(20-1)-oriented PtTi4S8 surface in C2/m, no. 12, top layer half a plane of Pt, then 3 S by DFT (r2SCAN) => outward relaxation of surface Pt atoms relative to the slab center -1.20 Å
Ir2Al5 in P63/mmc, (0001) surface, ending in half a plane of Al over 3 Al by DFT (r2SCAN) => E_surf 1.46 J/m^2
CaY2O4 in Cmcm, no. 63, Ca self-interstitial (Ca_i) by hybrid DFT (HSE06) (remark: further charges may be stable) => (+2/+1) thermodynamic transition level above the valence band edge 4.64 eV, (+2/+1) thermodynamic transition level below the conduction band edge 0.08 eV
alpha-aluminum oxide, substitutional La on the Al site complexed with substitutional Y on the Al site (La_Al–Y_Al) by PBE0 => Eb (positive = bound) for (La_Al–Y_Al)^{+2} from La_Al^{+1} + Y_Al^{+1} 0.37 eV, Eb (positive = bound) for (La_Al–Y_Al)^{+1} from La_Al^{+1} + Y_Al^{0} 0.33 eV, Eb (positive = bound) for (La_Al–Y_Al)^{0} from La_Al^{0} + Y_Al^{0} 0.16 eV
AlN in P42/mnm, interstitial Al by hybrid DFT (HSE06) (remark: further charges may be stable) => (+3/+2) thermodynamic transition level above the valence band edge 3.73 eV, (+3/+2) thermodynamic transition level below the conduction band edge 1.47 eV, (+2/+1) thermodynamic transition level above the valence band edge 3.75 eV, (+2/+1) thermodynamic transition level below the conduction band edge 1.45 eV, (+1/-1) thermodynamic transition level above the valence band edge 4.66 eV, (+1/-1) thermodynamic transition level below the conduction band edge 0.55 eV
samarium oxyfluoride in R-3m, no. 166, substitutional S on the F site (S_F) by r²SCAN with HSE06 band edges (remark: further charges may be stable) => ZPL (e⁻ capture at q = 0) 4.24 eV, reorganisation energy λ for electron capture by a centre of charge 0 1.20 eV, avg. phonon energy (e⁻ capture at q = 0) 48 meV, lower limit of the Huang-Rhys parameter for electron capture at q = 0 24.9, classical barrier for nonradiative electron capture in the 0 charge state 1.92 eV, emission maximum assuming radiative electron capture by a center of charge 0 3.04 eV
(010)-oriented La3Ni2Ge4 surface in C2/m, no. 12, top layer La3Ni2Ge4, then La3Ni2Ge4 by DFT (r2SCAN) => outward relaxation of surface Ni atoms relative to the slab center -0.31 Å
GaSiAsSe in P3m1, no. 156 by hybrid DFT (HSE06) => calculated Eg (monolayer) 2.70 eV
Ag2CdSnSe3S in Cm, no. 8, Sn vacancy (V_Sn) by r²SCAN+rVV10 with HSE06 band edges => (+2/+1) thermodynamic transition level above the valence band edge 0.27 eV, (+2/+1) thermodynamic transition level below the conduction band edge 0.55 eV, (+1/0) thermodynamic transition level above the valence band edge 0.66 eV, donor ionization energy (+1/0) 0.16 eV
BiTa7O19 in P-6c2, no. 188, substitutional Ti on the Ta site (Ti_Ta), site 12l at 0.03 0.33 0.16, in the growth that favours it most by r²SCAN with HSE06 band edges => formation energy at the VBM for charge state +3 -0.32 eV, formation energy at the VBM for charge state +2 0.16 eV, formation energy at the VBM for charge state 0 1.76 eV, formation energy at the VBM for charge state -1 2.67 eV, formation energy at the VBM for charge state -2 7.12 eV
tungstenite (tungsten disulphide) in P63/mmc, no. 194, substitutional Mo on the W site complexed with substitutional O on the S site (Mo_W–O_S) by hybrid DFT (HSE06) (remark: shallow levels aren't counted) => sole stable charge state q 0 e
Ca2ZnO3 in Cmc21, no. 36, Zn-on-Ca antisite (Zn_Ca), in the growth that favours it most by r²SCAN with HSE06 band edges => defect formation energy at mid-gap 0.11 eV
Sr3GeO5 in P4/ncc, no. 130, substitutional N on the O site (N_O), site 16g at 0.08 0.66 0.4 by hybrid DFT (HSE06) => (+1/0) thermodynamic transition level above the valence band edge 0.53 eV, donor ionization energy (+1/0) 4.10 eV, acceptor ionization energy (0/-1) 1.40 eV, (0/-1) thermodynamic transition level below the conduction band edge 3.23 eV
(001)-oriented HfVSi surface in P4/nmm, no. 129, top layer Hf, then Si by DFT (r2SCAN) => half the trace of the surface stress tensor (tensile positive) -1.2 N/m
ZnVSF5 in P-1, (100) surface, ending in half a plane of F over half a plane of F, half a plane of V, half a plane of F, F, half a plane of F and S by DFT (r2SCAN) => half the trace of the surface stress tensor (tensile positive) 0.2 N/m
Ca3SnS4 in P4/mmm, (110) surface, ending in Ca3SnS4 over Ca3SnS4 by DFT (r2SCAN) => half the trace of the surface stress tensor (tensile positive) 0.9 N/m
orthorhombic CsAgCl2, Cl self-interstitial (Cl_i) by hybrid DFT (HSE06) (remark: further charges may be stable) => acceptor ionization energy (0/-1) 1.03 eV, (0/-1) thermodynamic transition level below the conduction band edge 2.76 eV
pseudowollastonite-type YSiO2N in C2/c, no. 15, substitutional Al on the Si site (Al_Si), site 8f at 0.2 0.21 0.12 by r²SCAN with HSE06 band edges (remark: further charges may be stable; By its imaginary polar vibration the perfect crystal would distort at 0 K, and these numbers are for the undistorted form) => ZPL (e⁻ capture at q = 0) 4.71 eV, reorganisation energy λ for electron capture by a centre of charge 0 1.34 eV, avg. phonon energy (e⁻ capture at q = 0) 68 meV, lower limit of the Huang-Rhys parameter for electron capture at q = 0 19.6, classical barrier for nonradiative electron capture in the 0 charge state 2.13 eV, emission maximum assuming radiative electron capture by a center of charge 0 3.37 eV
(101)-oriented Zr8Si surface in I4/mmm, no. 139, top layer 3 Zr, then 3 Zr by DFT (r2SCAN) => work function Φ 3.47 eV
InGaZnO4 in P2/m, Li on Zn's site next to a vacancy of Zn, an ordered alloy by hybrid DFT (HSE06) => Eb (positive = bound) for (Li_Zn–V_Zn)^{-2} from Li_Zn^{-1} + V_Zn^{-1} -0.07 eV, Eb (positive = bound) for (Li_Zn–V_Zn)^{-3} from Li_Zn^{-1} + V_Zn^{-2} -0.77 eV
Fe0.75Al0.25F3 in R-3c, random alloy by hybrid DFT (HSE06) => calculated band-gap energy 5.44 eV
VxSn1−xO2 (x = 0.25) in P42/mnm, no. 136, random solid solution by r²SCAN+U => formation energy -2.07 eV/atom
Lu3AlO6 in Cmc21, no. 36, Al self-interstitial (Al_i) by r²SCAN with HSE06 band edges => (+1/0) thermodynamic transition level above the valence band edge 5.08 eV, donor ionization energy (+1/0) 0.71 eV
W2O3(PO4)2 in Pnma, no. 62, substitutional Nb on the W site (Nb_W), site 4c at 0.2 0.25 0.6 by hybrid DFT (HSE06) (remark: further charges may be stable) => (+2/+1) thermodynamic transition level above the valence band edge 1.10 eV, (+2/+1) thermodynamic transition level below the conduction band edge 2.86 eV, (+1/-1) thermodynamic transition level above the valence band edge 1.41 eV, (+1/-1) thermodynamic transition level below the conduction band edge 2.55 eV